Simulation summary

| formula | symmetry | theory | result |
|---|---|---|---|
| ordered Cd₀.₅Zn₀.₅SnSb₂ | No. 82 | r2SCAN+rVV10 | rms displacement along one axis at 0 K (Cd) 0.047 Å; rms displacement along one axis at 0 K (Zn) 0.051 Å; rms displacement along one axis at 0 K (Sn) 0.041 Å; rms displacement along one axis at 0 K (Sb) 0.041 Å |
| Bi₂FeF₈ | No. 12 | HSE06 | electronic permittivity 2.85; refractive index 1.69; birefringence 0.029; reflectance below the gap 0.065; electronic polarisability 14.6 Å³ per formula unit |